Calculated properties

- Cs2KRbCa4Sb4 (I4mm), -1.5% uniaxial strain along [100]: r²SCAN E_strain 0.975 meV atom⁻¹, uniaxial stress (tension positive) -0.499 GPa
- Sc₃Zr (P6̄m2): r²SCAN bulk resistivity × MFP, basal plane 13.77 10⁻¹⁶ Ω m², ρ0 × λ (∥ c) 6.739 10⁻¹⁶ Ω m²
- ZrIn₂Zn (I4/mmm): PET-OMat-S (machine-learned potential) lowest zone-center optical phonon frequency (negative if imaginary) 66.74 1/cm
- HgRhF₆ (R3̄): PET-OMat-S (machine-learned potential) atomic volume 15.0 Å³ per atom
- ordered Ge₀.₂Si₀.₈ (I4̄m2), at 1.5 GPa: HSE lowest zone-center optical phonon frequency (negative if imaginary) 88.75 1/cm
- ordered Mg₀.₂₅Hg₀.₇₅Se₀.₅Te₀.₅ (Cmm2): r²SCAN atomic volume 31.8 Å³ per atom
- Pd2AuSbSn (P3m1): r²SCAN DOS within ~0.2 eV of EF 0.364 states/eV per atom, ħω_p (directional average) 5.437 eV, ωp (basal plane) 5.599 eV, free-carrier plasma energy in the c direction 5.096 eV, mean ρ0 × λ over crystal directions 13.27 10⁻¹⁶ Ω m², bulk resistivity × MFP, basal plane 12.64 10⁻¹⁶ Ω m²
- Sn₃Pb₅O₁₂ (P1): GGA-PBEsol polycrystalline shear modulus in the Voigt-Reuss-Hill approximation 41.96 GPa, aggregate Young's modulus Y (VRH) 108.6 GPa, maximum zone-centre phonon frequency ω_max of the modelled cell 602.2 1/cm, energy relative to the composition-weighted average of Pb₂O₃ and Sn₂O₃ in their P21/c forms -64.18 meV atom⁻¹, Poisson's ratio νH in the Hill approximation 0.294, aggregate compressional wave velocity VP 4.012 km/s
- SrCaNBr (R3m): GGA-PBEsol polycrystalline shear modulus in the Voigt-Reuss-Hill approximation 33.40 GPa, aggregate Young's modulus Y (VRH) 83.33 GPa, c11 107.0 GPa, c12 34.64 GPa, c13 28.28 GPa
- AuB (P4/nmm), constrained to the IrB lattice: AM05 calculated band gap 0.00 eV
- Al₃P₂As (Imm2): mBEEF formation enthalpy -0.74 eV/atom
- CaY₂Al₉ (R3̄m): GGA-PBEsol DOS within ~0.4 eV of EF 0.474 states/eV per atom, polycrystalline shear modulus in the Voigt-Reuss-Hill approximation 35.13 GPa, aggregate Young's modulus Y (VRH) 91.05 GPa, c11 132.3 GPa, c12 39.59 GPa, c13 45.42 GPa
- ordered Mg₀.₅Cd₀.₅O (R3̄m), (0001) plane strained biaxially by +1%: r²SCAN calculated band gap 1.93 eV
- W2Nb2Ge3Si5 (P4mm): r²SCAN DOS within ~0.4 eV of EF 0.247 states/eV per atom
- SrCu₄Sb₂ (R3̄m): HSE lowest zone-center optical phonon frequency (negative if imaginary) 19.41 1/cm
- CdAl4O7 (C2/c): r²SCAN atomic volume 12.2 Å³ per atom